Simulation summary

| Formula | Space group | Functional | Average distance from Cl to its 12 nearest neighbors [Å] | Average distance from I to its 12 nearest neighbors [Å] |
|---|---|---|---|---|
| monoclinic ordered BaI₁.₂₅Cl₀.₇₅ | No. 6 | DFT (LDA) | 3.677 | 3.790 |